Calculated properties

Formula; Space group; System; Method; Remark; Initial-state B 1s BE shift vs. pristine bulk (one atom, 2.2 Å from defect center) [eV]; Initial-state B 1s BE shift vs. pristine bulk (one atom, 2.9 Å from defect center) [eV]; Initial-state B 1s BE shift vs. pristine bulk (one atom, 3.1 Å from defect center) [eV]; Average change in boron 1s binding energy from its perfect-crystal value for 2 atoms 3.3 Å from the defect center (initial-state approximation) [eV]; Initial-state B 1s BE shift vs. pristine bulk (one atom, 3.4 Å from defect center) [eV]; Initial-state B 1s core-level binding-energy shift relative to the perfect crystal (single atom 3.7 Å from the defect center, lower value of the 2 inequivalent sites at that distance) [eV]
h-BN; P63/mmc; Si on B's site next to Si on B's site, at the measured lattice, charge 0; DFT (r2SCAN); such values missed their lab check, which had only other elements; 0.23; -0.97; 1.11; 0.41; -0.05; 0.39